r2SCAN+rVV10 run on substrate-free (0001) slab of 6 cation planes cut from hexagonal La₂O₃ (space group P-3m1), indexed on a 3.9 × 3.9 × 6.1 Å cell, 2×2 cell, bare, doped with 1 Si for La and 1 N for O per 53 Å² cell, dopants in the middle layers (remark: not checked against measurements) finished: mean effective coordination number of Si = 4.0, mean bond length of Si = 1.691 Å, mean Bader charge of Si = 3.14 e, mean number of cations bound to N = 4, mean bond length of N = 2.220 Å, mean Bader charge of N = -1.98 e
r2SCAN+rVV10 run on a free-standing (-111) film of 6 cation layers cut from monoclinic (P21/c) ZrO2, with 2 H2O taken up on each face, doped with 1 Si for Zr per 44 Å² cell, dopants in the second cation layer (remark: not checked against measurements) finished: mean effective coordination number of Si = 4.0, mean bond length of Si = 1.629 Å, mean Bader charge of Si = 3.21 e, mean change in the bond vectors far from the dopants = 0.04 Å